When tetragonal ordered Ta₀.₅Nb₀.₅Co₂Mo (space group P4̄m2) (lattice parameters set to TaNbW₄Mo₂ values) is calculated with DFT-r2SCAN, the density of states within about 0.2 eV of the Fermi level is 0.613 states/eV per atom, the spin polarisation near the Fermi level is -46.32 % and the largest spin moment on one atom is 2.181 μB.

When rhombohedral CsTcF₆ (space group R3̄m) (biaxial ε_∥ = +3%, (0001) plane) is calculated with DFT-r2SCAN (remark: doubtful: the average over energy may be far from the value at the Fermi level itself, and can even change the other way), the density of states within about 0.2 eV of the Fermi level is 1.978 states/eV per atom.

When tetragonal HfFeAl₅ (space group P4/mmm) is calculated with rSCAN (remark: doubtful: the average over energy may be far from the value at the Fermi level itself, and can even change the other way), the density of states within about 0.2 eV of the Fermi level is 0.365 states/eV per atom.

When hexagonal V₄C₂GaSn (space group P6̄m2) is calculated with SCAN+rVV10, the density of states within about 0.2 eV of the Fermi level is 0.616 states/eV per atom.